DFT results

At the HISS level, C on O's site near the interface of amorphous Al2O3 on amorphous InGaZnO4 (0.1 Å into the amorphous InGaZnO4 from interface 2) (remark: one site in one model; one charge is only metastable; the glass itself may hold the carrier; the same calculation in HSE06 missed its lab check) shows a transition level above valence band of amorphous InGaZnO4 (0/-1) of 4.30 eV, a transition level above valence band of amorphous InGaZnO4 (0/-2) of 4.13 eV and a transition level above valence band of amorphous InGaZnO4 (-1/-2) of 3.96 eV.
According to TASK, near-interface C_O in an a-SiO₂/a-InGaZnO₄ stack (z = 5.4 Å into amorphous InGaZnO₄, with z = 0 at interface 1) (remark: one site in one model; a metastable level in HSE06; the glass itself may hold the carrier; includes a wider rearrangement of the stack; an unsure charge correction; its depth differs with its charge; the same calculation in HSE06 missed its lab check) has a transition level above valence band of amorphous InGaZnO4 (+4/+3) of 2.44 eV.
According to TASK, an O vacancy near the interface of amorphous HfO2 on amorphous InGaZnO4 (2.0 Å into the amorphous InGaZnO4 from interface 2) (remark: one site in one model; the glass itself may hold the carrier; a nearby site is lower; a lower state of another sort isn't counted; a lower structure may be missing; the same calculation in HSE06 missed its lab check) has a transition level above valence band of amorphous InGaZnO4 (+2/0) of 2.26 eV.